We ran HSE06-D3(BJ)//r2SCAN+rVV10 on the etch step (*Si)2(*SiH)Si• + ClF3(g) → (*Si)2(*SiH)SiF + ClF2(g) (the dangling bond taking F from ClF3) on H/Si(100)-(2×1) with H-Si-Si-H dimers (1.18 nm² surface cell) (remark: its k-points omit Γ, so the gap may be too wide) and found that its calculated HOMO–LUMO gap of the thin slab before the step, including surface states is 1.48 eV, its slab HOMO energy vs. vacuum before the reaction step is -5.30 eV and its lowest unoccupied orbital energy of the initial slab on the absolute vacuum scale is -3.83 eV.

We ran r2SCAN meta-GGA on N on Ge's site next to interstitial O in diamond-cubic Ge (Fd-3m) (at the measured lattice, charge +1, Cs symmetry, local vibrational mode: the highest of 5, an asymmetric Ge-O-Ge stretch) and found that its change in harmonic vibrational frequency upon ¹⁸O labeling of the ¹⁶O atom of the defect is -43.9 1/cm.